DFT results

| Compound | System | Method | Remark | Result |
|---|---|---|---|---|
| aqueous Si etch reaction in which water assisted by NH2(CH2)2NH2 splits the Si-Si bond of the model cluster SiH<sub>2</sub>(SiH<sub>3</sub>)-SiH<sub>3</sub> | 3 further explicit waters, etchant at 1 mol/L, associative path | ωB97M-V/SMD//B3LYP-D4 | this method missed its lab check | electronic energy of the third intermediate relative to the separated reactants (with the bond broken and a new group on the center) 3.2 kJ/mol; ΔE<sub>el</sub>(TS4, H transfer) vs. separated reactants 25.9 kJ mol⁻¹; electronic energy of the product complex relative to the isolated reactants -98.2 kJ mol⁻¹ |
| silicon nitride Si-N hydrolysis (aqueous, H<sub>2</sub>PO<sub>4</sub>⁻-assisted, cluster model Si(NH<sub>2</sub>)<sub>3</sub>-N(SiH<sub>3</sub>)<sub>2</sub>) | 3 further explicit waters, etchant at 1 mol/L, associative path | ωB97M-V/SMD//B3LYP-D4 | this method missed its lab check | electronic energy of adduct INT3 minus the sum of the electronic energies of the isolated reactants -48.2 kJ mol⁻¹; electronic energy ΔE of transition state 4 (Si–N bond rupture) referenced to the free reactants -43.9 kJ mol⁻¹; electronic energy of the product complex relative to the isolated reactants -136.7 kJ mol⁻¹ |
| the aqueous cleavage of the Si-N bond of Si(NH2)3-NHSi(OH)3 (a cluster model of silicon nitride) by H3PO4 | 3 further explicit waters, etchant at 1 mol/L, associative path | ωB97M-V/SMD//B3LYP-D4 | this method missed its lab check | electronic energy of adduct INT3 minus the sum of the electronic energies of the isolated reactants -146.6 kJ mol⁻¹; electronic energy ΔE of transition state 4 (Si–N bond rupture) referenced to the free reactants -111.4 kJ mol⁻¹; electronic energy of the product complex relative to the isolated reactants -129.8 kJ mol⁻¹ |
| Si–N bond-breaking reaction between HF and Si(NH<sub>2</sub>)(OH)<sub>2</sub>-NHSiH<sub>3</sub> (silicon nitride in the cluster approximation) under aqueous conditions | 3 further explicit waters, etchant at 1 mol/L, associative path | ωB97M-V/SMD//B3LYP-D4 | this method missed its lab check | electronic energy of adduct INT3 minus the sum of the electronic energies of the isolated reactants -79.4 kJ mol⁻¹; electronic energy ΔE of transition state 4 (Si–N bond rupture) referenced to the free reactants -69.4 kJ mol⁻¹; electronic energy of the product complex relative to the isolated reactants -145.2 kJ mol⁻¹ |